Simulation summary

Task: estimate the ωB97M-V//ωB97X-D3(BJ) result for gaseous IrO2H (name: hydridodioxoiridium).
Answer: Ir 5d component of the MO hosting the attached electron after geometry relaxation of the anion 52 %, O 2p component of the MO hosting the attached electron after geometry relaxation of the anion 47 % and rms radius of the added electron's orbital at the anion equilibrium geometry 1.5 angstrom

Task: estimate the ωB97M-V//ωB97X-D3(BJ) result for gaseous Ir(CO)(PH3) (name: carbonyl(phosphine)iridium).
Answer: Ir 5d component of the MO hosting the attached electron after geometry relaxation of the anion 76 %, Ir 6s component of the MO hosting the attached electron after geometry relaxation of the anion 18 % and rms radius of the added electron's orbital at the anion equilibrium geometry 1.4 angstrom

Q: What does ωB97M-V//ωB97X-D3(BJ) give for gaseous IrF5 (name: iridium pentafluoride)?
A: The Ir 5d component of the MO hosting the attached electron after geometry relaxation of the anion is 66 %, the F 2p component of the MO hosting the attached electron after geometry relaxation of the anion is 33 % and the rms radius of the added electron's orbital at the anion equilibrium geometry is 1.4 angstrom.

Q: What does ωB97M-V//ωB97X-D3(BJ) give for gaseous IrS2 (name: iridium disulfide)?
A: The Ir 5d component of the MO hosting the attached electron after geometry relaxation of the anion is 78 %, the S 3p component of the MO hosting the attached electron after geometry relaxation of the anion is 14 %, the Ir 6s component of the MO hosting the attached electron after geometry relaxation of the anion is 7 % and the rms radius of the added electron's orbital at the anion equilibrium geometry is 1.4 angstrom.